Computed values

| crystal | case | functional | remark | length of the F atom's shortest bond, to Ti [Å] | Bader charge of the F atom [e] |
|---|---|---|---|---|---|
| F_N in a stack of (010)-oriented m-HfO2 between (001)-oriented TiN electrodes with an O excess of 7.5 nm⁻² | site in the electrode's interface layer (interface 1), CN(Ti) = 5, 9.4×10¹³ cm⁻² | r²SCAN | one site in one model | 2.100 | -0.82 |